First-principles data

At the r2SCAN+U level, Ca₄FeO₅ (C2/m, #12) (remark: the magnetic order is undecided) shows a total magnetic moment per atom of 0.40 Bohr magnetons per atom.
At the r2SCAN+rVV10 level, NaCl-type NpTe shows a total magnetic moment per atom of 0.00 Bohr magnetons per atom.